PbNi(BO3)2 (10-14) surface (space group R-3) by r2SCAN+U+rVV10 → semilocal electron affinity 5.62 eV, semilocal ionisation energy 7.56 eV
petedunnite (CaZnSi2O6), (110) facet by r²SCAN (remark: about 0.6 eV more on a face of like energy) → semilocal electron affinity 2.70 eV, semilocal ionisation energy 7.68 eV
CuCdGaS3 (010) surface (space group Cm) by r2SCAN+rVV10 → semilocal electron affinity 4.44 eV, semilocal ionisation energy 5.03 eV
ordered Ba0.75Ca0.25ZrO3 (100) surface (space group I4mm) by r2SCAN+rVV10 (remark: from the mean of two faces 1.5 eV apart) → semilocal electron affinity 1.08 eV, semilocal ionisation energy 4.86 eV
α-germanium telluride (01-15) surface (space group R3m) by r2SCAN+rVV10 → semilocal electron affinity 4.13 eV, semilocal ionisation energy 4.68 eV [measured: GeTe (R3m): electron affinity 4.2 eV (2e+20 carriers per cm³, from Al-Al2O3-GeTe junction, tunnelling)]
Hg2GeSe4 (space group I-4), (001) surface by r2SCAN+rVV10 → semilocal electron affinity 4.72 eV, semilocal ionisation energy 5.54 eV
InAsSe3 (010) surface (space group Cmc2_1) by r2SCAN+rVV10 → semilocal electron affinity 4.81 eV, semilocal ionisation energy 5.71 eV
byströmite (magnesium antimonate), (110) facet by r2SCAN+rVV10 → semilocal electron affinity 6.23 eV, semilocal ionisation energy 8.39 eV
Cu2SnSeS2 (100) surface (space group Cmc2_1) by r2SCAN+rVV10 (remark: about 0.3 eV more on a face of like energy) → semilocal electron affinity 4.77 eV, semilocal ionisation energy 4.90 eV
ordered Mg0.5Zn0.5S (010) surface (space group Pna2_1) by r2SCAN+rVV10 → semilocal electron affinity 3.11 eV, semilocal ionisation energy 6.58 eV
HgAl2Se2 (0001) surface (space group R-3m) by r2SCAN+rVV10 (remark: from the mean of two faces 0.3 eV apart) → semilocal electron affinity 4.25 eV, semilocal ionisation energy 5.70 eV
orthorhombic barium metaniobate (011) surface (space group C222_1) by r²SCAN (remark: from the mean of two faces 0.9 eV apart; about 1.0 eV less on a face of like energy) → semilocal electron affinity 3.34 eV, semilocal ionisation energy 6.92 eV
HgAu2GeTe2Se2 (space group C2), (001) surface by r2SCAN+rVV10 (remark: about 0.5 eV more on a face of like energy) → semilocal electron affinity 4.14 eV, semilocal ionisation energy 5.28 eV
SmCrTeO6 (10-12) surface (space group P-31c) by r2SCAN+U+rVV10 (remark: 4f levels left out) → semilocal electron affinity 3.46 eV, semilocal ionisation energy 6.64 eV
orthorhombic YMnO3 (space group Pnma), (100) surface by r²SCAN → semilocal electron affinity 3.66 eV, semilocal ionisation energy 4.61 eV
indium(I) iodide (InI) (space group Cmcm), (010) facet by r2SCAN+rVV10 (remark: about 0.3 eV more on a face of like energy) → semilocal electron affinity 3.32 eV, semilocal ionisation energy 4.74 eV
zinc silicate-III (210) surface by r2SCAN+rVV10 → semilocal electron affinity 4.36 eV, semilocal ionisation energy 7.70 eV
Sr3Ga3N5 (space group P-1), (10-1) surface by r2SCAN+rVV10 (remark: about 0.5 eV more on a face of like energy) → semilocal electron affinity 0.88 eV, semilocal ionisation energy 2.77 eV
ordered ZnSe0.2S0.8 (1110) surface (space group I-4m2) by r2SCAN+rVV10 → semilocal electron affinity 3.72 eV, semilocal ionisation energy 6.18 eV
AgMg2GaTe4 (110) surface (space group I-42m) by r2SCAN+rVV10 → semilocal electron affinity 3.79 eV, semilocal ionisation energy 5.66 eV
Ta2Pt3S8 (110) surface (space group Pbam) by r2SCAN+rVV10 → semilocal electron affinity 4.78 eV, semilocal ionisation energy 5.56 eV
CdBe2Te3 (space group Fdd2), (010) surface by r2SCAN+rVV10 → semilocal electron affinity 3.11 eV, semilocal ionisation energy 5.41 eV
TaSbO4 (space group Pbcn), (010) surface by r2SCAN+rVV10 (remark: the crystal distorts in a learned potential) → semilocal electron affinity 3.44 eV, semilocal ionisation energy 6.13 eV
HgBeS2 (110) surface (space group I-42d) by r2SCAN+rVV10 → semilocal electron affinity 4.25 eV, semilocal ionisation energy 6.14 eV
Cs3TbF6 (space group Fm-3m), (110) surface by r2SCAN+rVV10 (remark: the crystal distorts in a learned potential; 4f levels left out) → semilocal electron affinity 0.82 eV, semilocal ionisation energy 7.29 eV
MgAl2SiN4 (space group I-42m), (110) surface by r2SCAN+rVV10 (remark: from the mean of two faces 0.8 eV apart) → semilocal electron affinity 2.37 eV, semilocal ionisation energy 6.14 eV
bismuth chromite (BiCrO3) (space group Pnma), (100) facet by r2SCAN+U+rVV10 (remark: about 0.8 eV less on a face of like energy) → semilocal electron affinity 2.83 eV, semilocal ionisation energy 5.25 eV
ordered GaSb0.75As0.25 (110) surface (space group P-43m) by r2SCAN+rVV10 → semilocal electron affinity 4.52 eV, semilocal ionisation energy 4.68 eV
ordered Cd0.5Zn0.5Se0.5S0.5 (11-20) surface (space group R3m) by r2SCAN+rVV10 → semilocal electron affinity 4.47 eV, semilocal ionisation energy 5.61 eV
Ga2AlN3 (010) surface (space group Imm2) by r2SCAN+rVV10 → semilocal electron affinity 3.33 eV, semilocal ionisation energy 6.27 eV
LiCuIn2Te4 (110) surface (space group I-4) by r2SCAN+rVV10 → semilocal electron affinity 3.91 eV, semilocal ionisation energy 5.17 eV
Cu2GaBSe4 (110) surface (space group I-4) by r2SCAN+rVV10 → semilocal electron affinity 3.62 eV, semilocal ionisation energy 5.14 eV